[r2SCAN meta-GGA] Sc2FeRh (P4/mmm): reflectance (450 nm) = 43 %, reflectance (550 nm) = 51 %, reflectance (633 nm) = 48 %, reflectance (650 nm) = 49 %
[r2SCAN meta-GGA] Ca2NbPt3Ge4 (calcium niobium platinum germanide) (P-4m2): reflectance (450 nm) = 50 %, reflectance (550 nm) = 56 %, reflectance (633 nm) = 53 %, reflectance (650 nm) = 54 %
[r2SCAN meta-GGA] Mo2GaB (molybdenum gallium boride) (P63/mmc): reflectance (450 nm) = 45 %, reflectance (550 nm) = 43 %, reflectance (633 nm) = 46 %, reflectance (650 nm) = 48 %
[r2SCAN meta-GGA] SrPdCuGa2 intermetallic (I-4m2): reflectance (450 nm) = 56 %, reflectance (550 nm) = 71 %, reflectance (633 nm) = 67 %, reflectance (650 nm) = 67 %
[r2SCAN meta-GGA] Hf2CoGe2 (C2/m): reflectance (450 nm) = 45 %, reflectance (550 nm) = 48 %, reflectance (633 nm) = 51 %, reflectance (650 nm) = 51 %
[r2SCAN meta-GGA] Sc3Au2 intermetallic (P4/mbm): reflectance (450 nm) = 35 %, reflectance (550 nm) = 52 %, reflectance (633 nm) = 61 %, reflectance (650 nm) = 62 %
[r2SCAN meta-GGA] TiV2B2 (titanium vanadium boride) (P4/mbm): reflectance (450 nm) = 49 %, reflectance (550 nm) = 53 %, reflectance (633 nm) = 55 %, reflectance (650 nm) = 54 %
[r2SCAN meta-GGA] Ca2PtCu (Amm2): reflectance (450 nm) = 49 %, reflectance (550 nm) = 50 %, reflectance (633 nm) = 49 %, reflectance (650 nm) = 49 %
[r2SCAN meta-GGA] La3Rh8Sn intermetallic (R3m): reflectance (450 nm) = 54 %, reflectance (550 nm) = 57 %, reflectance (633 nm) = 66 %, reflectance (650 nm) = 67 %
[r2SCAN meta-GGA] ZnGa (Cmcm): reflectance (450 nm) = 85 %, reflectance (550 nm) = 85 %, reflectance (633 nm) = 83 %, reflectance (650 nm) = 83 %
[r2SCAN meta-GGA] Sr6Au5As (Immm): reflectance (450 nm) = 32 %, reflectance (550 nm) = 43 %, reflectance (633 nm) = 49 %, reflectance (650 nm) = 51 %
[r2SCAN meta-GGA] CaLaMgGa intermetallic (F-43m): reflectance (450 nm) = 69 %, reflectance (550 nm) = 67 %, reflectance (633 nm) = 60 %, reflectance (650 nm) = 59 %
[r2SCAN meta-GGA] LaIrPdGa2 (P4/nmm): reflectance (450 nm) = 51 %, reflectance (550 nm) = 51 %, reflectance (633 nm) = 54 %, reflectance (650 nm) = 55 %
[r2SCAN meta-GGA] TaV5C4 (tantalum vanadium carbide) (C2/m): reflectance (450 nm) = 50 %, reflectance (550 nm) = 54 %, reflectance (633 nm) = 53 %, reflectance (650 nm) = 54 %
[r2SCAN meta-GGA] Ti2SnS4 (C2/m): reflectance (450 nm) = 25 %, reflectance (550 nm) = 38 %, reflectance (633 nm) = 38 %, reflectance (650 nm) = 38 %
[r2SCAN meta-GGA] MgGa3Al intermetallic (Cmce): reflectance (450 nm) = 84 %, reflectance (550 nm) = 82 %, reflectance (633 nm) = 82 %, reflectance (650 nm) = 82 %
[r2SCAN meta-GGA] Co2PtS4 (cobalt platinum sulfide) (Fd-3m): reflectance (450 nm) = 51 %, reflectance (550 nm) = 50 %, reflectance (633 nm) = 50 %, reflectance (650 nm) = 50 %
[r2SCAN meta-GGA] IrZn8 intermetallic (I4/mmm): reflectance (450 nm) = 57 %, reflectance (550 nm) = 65 %, reflectance (633 nm) = 73 %, reflectance (650 nm) = 73 %
[r2SCAN meta-GGA] VRh2Ir8 intermetallic (C2/m): reflectance (450 nm) = 74 %, reflectance (550 nm) = 74 %, reflectance (633 nm) = 75 %, reflectance (650 nm) = 76 %
[r2SCAN meta-GGA] La2YSn7 intermetallic (Cmmm): reflectance (450 nm) = 60 %, reflectance (550 nm) = 58 %, reflectance (633 nm) = 60 %, reflectance (650 nm) = 61 %
[r2SCAN meta-GGA] Li2Au4AlSn intermetallic (R-3m): reflectance (450 nm) = 74 %, reflectance (550 nm) = 70 %, reflectance (633 nm) = 68 %, reflectance (650 nm) = 68 %
[r2SCAN meta-GGA] Ca2PdZn3Ge4 (calcium palladium zinc germanide) (P-4m2): reflectance (450 nm) = 51 %, reflectance (550 nm) = 48 %, reflectance (633 nm) = 54 %, reflectance (650 nm) = 56 %
[r2SCAN meta-GGA] LaZn5Al7 intermetallic (Imm2): reflectance (450 nm) = 77 %, reflectance (550 nm) = 80 %, reflectance (633 nm) = 82 %, reflectance (650 nm) = 82 %
[r2SCAN meta-GGA] Cu2RhSn (P4/mmm): reflectance (450 nm) = 54 %, reflectance (550 nm) = 48 %, reflectance (633 nm) = 53 %, reflectance (650 nm) = 53 %